Computed values

Within DFT (r2SCAN), Be1 O2 Zn1 [Pna21] (temperature: 300) is found to have a r2SCAN Boltzmann-transport lattice thermal conductivity κ_l along the best-conducting direction at room temperature of 24.23 W m⁻¹ K⁻¹, an isotopically pure average lattice thermal conductivity at room temperature (r2SCAN, BTE) of 24.14 W m⁻¹ K⁻¹, a relative weight of four-phonon processes in the scattering of heat-conducting phonons at room temperature (r2SCAN Boltzmann transport) of 4.0 %, a phonon mean free path at 50% cumulative lattice thermal conductivity at room temperature (BTE, r2SCAN) of 193.9 nm, a r2SCAN phonon thermal conductivity in the a direction at room temperature from Boltzmann transport theory of 20.71 W m⁻¹ K⁻¹ and a κ_L along b at room temperature (r2SCAN, phonon BTE) of 24.00 W m⁻¹ K⁻¹.

Within DFT (r2SCAN), Cu1 In1 S4 Si1 [I-4] is found to have a r2SCAN Boltzmann-transport lattice thermal conductivity κ_l along the best-conducting direction at room temperature of 9.65 W m⁻¹ K⁻¹.

Within r²SCAN+rVV10, Ag1 In1 Mg1 Te3 [Cm] is found to have a r2SCAN Boltzmann-transport lattice thermal conductivity κ_l along the best-conducting direction at room temperature of 2.00 W m⁻¹ K⁻¹.

Ag2 O2 Pd1 [Immm] was studied in DFT (r2SCAN), where its r2SCAN Boltzmann-transport lattice thermal conductivity κ_l along the best-conducting direction at room temperature equals 9.39 W m⁻¹ K⁻¹.

luzonite-type In3GaAs4 [P-43m] was studied in r²SCAN+rVV10, where its r2SCAN Boltzmann-transport lattice thermal conductivity κ_l along the best-conducting direction at room temperature equals 18.07 W m⁻¹ K⁻¹.

trigonal lithium niobate was studied in DFT (r2SCAN), where its r2SCAN Boltzmann-transport lattice thermal conductivity κ_l along the best-conducting direction at room temperature equals 5.52 W m⁻¹ K⁻¹.

Within DFT (r2SCAN), BaGa2GeS6 (BGGS) [P1] is found to have a r2SCAN Boltzmann-transport lattice thermal conductivity κ_l along the best-conducting direction at room temperature of 1.04 W m⁻¹ K⁻¹.

Ba4 In2 Se5 Te2 [Imm2] (temperature: 300) was studied in DFT (r2SCAN), where its r2SCAN Boltzmann-transport lattice thermal conductivity κ_l along the best-conducting direction at room temperature equals 1.46 W m⁻¹ K⁻¹, its isotopically pure average lattice thermal conductivity at room temperature (r2SCAN, BTE) equals 0.94 W m⁻¹ K⁻¹, its relative weight of four-phonon processes in the scattering of heat-conducting phonons at room temperature (r2SCAN Boltzmann transport) equals 10.6 %, its phonon mean free path at 50% cumulative lattice thermal conductivity at room temperature (BTE, r2SCAN) equals 20.8 nm, its r2SCAN phonon thermal conductivity in the a direction at room temperature from Boltzmann transport theory equals 1.46 W m⁻¹ K⁻¹ and its κ_L along b at room temperature (r2SCAN, phonon BTE) equals 0.68 W m⁻¹ K⁻¹.

Within r²SCAN+rVV10, Ag1 In1 Te3 Zn1 [Cm] is found to have a r2SCAN Boltzmann-transport lattice thermal conductivity κ_l along the best-conducting direction at room temperature of 2.70 W m⁻¹ K⁻¹.

In4Te3 (tetraindium tritelluride) [Pnnm] was studied in DFT (r2SCAN), where its r2SCAN Boltzmann-transport lattice thermal conductivity κ_l along the best-conducting direction at room temperature equals 0.88 W m⁻¹ K⁻¹.

MgInF5 [C2/c] was studied in DFT (r2SCAN), where its r2SCAN Boltzmann-transport lattice thermal conductivity κ_l along the best-conducting direction at room temperature equals 4.37 W m⁻¹ K⁻¹.

Within r²SCAN+rVV10, As1 K3 Se3 [P213] is found to have a r2SCAN Boltzmann-transport lattice thermal conductivity κ_l along the best-conducting direction at room temperature of 0.35 W m⁻¹ K⁻¹.